Computed values

Pu3Ga5O12 in Ia-3d, no. 230 / DFT-r2SCAN (remark: with spin-orbit coupling) / energy above competing phases 59 meV/atom